{"formula": "low-cristobalite SiO2(101) (single-silanol coverage: 4.9 nm⁻²)", "case": "band of the bend of OH bonded to Si (mixed with the Si-O stretch of OH bonded to Si; motion of the slab's own bonds; 2 modes per cell) at the reacting site before the step O-HfBr3* + H → O-HfBr2* + HBr (earlier: HfBr4 binds at O-H and loses Br as HBr), 1.6 nm² per periodic cell", "xc": "PBEsol", "remark": "such values missed their lab check in r2SCAN+rVV10; less sure, as it couples to atoms that were held", "ω_harm (intensity-weighted mean) [cm⁻¹]": 857}
{"formula": "a-HfO2 (6.7 OH/nm²)", "case": "band of the bend of OH bonded to two Hf (the 3rd highest in wavenumber of 6 such; one mode per cell) at the reacting site before the step O-H* + O-HfCl3* → (O)2HfCl2* + HCl (earlier: HfCl4 binds at O-H and loses Cl as HCl), 1.2 nm² per periodic cell", "xc": "r2SCAN+rVV10", "remark": "such values missed their lab check in r2SCAN+rVV10; one small patch, and a learned potential made the glass", "ω_harm [cm⁻¹]": 882, "harmonic frequency with H replaced by D [cm⁻¹]": 681}
{"formula": "a-InGaZnO4 (6.9 OH/nm²)", "case": "band of the Al-O stretch of OH bonded to Al and In (one mode per cell) at the reacting site before the step O-H* + O-AlCl2* → (O)2AlCl* + HCl (earlier: AlCl3 monomer binds at O-H and loses Cl as HCl), 1.2 nm² per periodic cell", "xc": "r2SCAN+rVV10", "remark": "such values missed their lab check in r2SCAN+rVV10; one small patch, and a learned potential made the glass; other bonds also changed, which the equation doesn't show", "ω_harm [cm⁻¹]": 703, "harmonic frequency with H replaced by D [cm⁻¹]": 699}